{"compound": "Co1 Ga1 S7 Y3", "space_group": "P63", "method": "SevenNet-0 (machine-learned potential)", "single-crystal elastic constant C44 [GPa]": 25.88, "Voigt-Reuss-Hill Poisson ratio ν_VRH": 0.313, "polycrystalline P-wave velocity [km/s]": 4.665, "polycrystalline transverse sound velocity [km/s]": 2.433, "Debye temperature from elastic wave velocities [K]": 296.3}